Computed values

- LuYMg6 (No. 123), in the LuYIn6 lattice: r2SCAN (remark: doubtful) DOS within ~0.2 eV of E_F 0.785 states/eV per atom
- Sn3Si2GeN8 (No. 8), 10 GPa: r2SCAN electron effective mass m* 0.30 m₀
- Ni9GeSb2 (No. 123), ε_[001] = -2%, uniaxial: PET-OMat-S (machine-learned potential) cell volume per atom 12.3 A^3/atom
- calcium orthostannate (No. 55), biaxial ε_∥ = -1.5%, (010) plane: LAK strain energy per atom 5.168 meV per atom, mean in-plane stress σ_∥ (positive = tensile) -3.703 GPa
- Cr2CoB2 (No. 71): PBEsol DOS within ~0.2 eV of E_F 0.698 states/eV per atom
- Rh21NiPt2 (Immm): r2SCAN cell volume per atom 13.8 A^3/atom
- C4H5NO3 (No. 19): MS1 electron effective mass m* 9.13 m₀
- Ti2Co3Al (No. 123): TM E_f -0.50 eV per atom
- C54H58Ge2 (No. 2): r2SCAN+D3(BJ) electron effective mass m* 1.51 m₀
- ScMnGe (No. 139): HISS DOS within ~0.2 eV of E_F 0.252 states/eV per atom, spin polarization near the Fermi level 6.23 %, largest local magnetic moment (spin contribution) 4.483 μB, relative energy E_rel (reference: P-62m structure) 9.13 meV per atom
- CuGaTeS (No. 9), biaxial ε_∥ = +2%, (001) plane: PBEsol strain energy per atom 4.218 meV per atom, mean in-plane stress σ_∥ (positive = tensile) 1.538 GPa
- Si4Ge3Sn (No. 25), biaxial ε_∥ = +3%, (010) plane: r2SCAN longest Sn–X distance (X = first-shell neighbor) 2.596 Å, strain perpendicular to the (010) plane -1.121 %
- phosphorus (No. 166), initial structure: C2/m: HSE06+D3(BJ) DOS within ~0.2 eV of E_F 0.095 states/eV per atom
- Nb2MoRu (No. 225): SOGGA11 (remark: doubtful) ⟨v_F⟩ 3.461 10⁵ m/s
- SnSi4 (No. 44): PET-OMAD-S (machine-learned potential) θ_D^el 394.9 K
- CsCl-type CoSi (Pm-3m), -4.5% biaxial strain in the (001) plane: LDA total magnetic moment per atom 0.14 μB per atom